When S substituting for P in LaNi2P2 (space group I4/mmm) (5.56% S) is calculated with GGA-PBEsol, the near-Fermi-level density of states (DOS, window half-width ≈ 0.4 eV) is 0.521 states/eV per atom.
When TaMoSe3Te (space group P3m1, trigonal) is calculated with rVV10 (remark: doubtful), the near-Fermi-level density of states (DOS, window half-width ≈ 0.4 eV) is 0.426 states/eV per atom.
When VNiSi (space group F-43m) is calculated with GGA-PBEsol (remark: doubtful), the near-Fermi-level density of states (DOS, window half-width ≈ 0.4 eV) is 1.001 states/eV per atom and the degree of spin polarisation around EF is 62.54 %.
When Hf_{Ba} in BaMg2Zn2Si3 (space group P-4m2, tetragonal) (on 1 of 4 sublattice sites) is calculated with revPBE, the near-Fermi-level density of states (DOS, window half-width ≈ 0.4 eV) is 0.260 states/eV per atom.